Simulation summary

diamond cubic Si, defect pair of carbon at an interstitial site and a substitutional tellurium atom (C_i–Te_Si), charge +2, C1 symmetry / r2SCAN meta-GGA / shortest C–Si bond length at the defect (64-site supercell, single k-point): 1.790 angstrom / net spin magnetic moment: 0 μB
alpha-quartz SiO2 (P3221), C on O's site next to Sn on Si's site, charge -1, C1 symmetry / RPBE at r2SCAN's lattice / d(C–Si) at the defect: 1.798 angstrom
beta-Si3N4 (P63/m, no. 176), defect pair of a nitrogen vacancy defect and carbon substituting for nitrogen (Vac_N–C_N), charge +2, C1 but nearly Cs symmetry / PBEsol at r2SCAN's lattice (remark: the structure may be metastable in r2SCAN) / smallest bond length r(C–Si) at the defect centre: 1.692 angstrom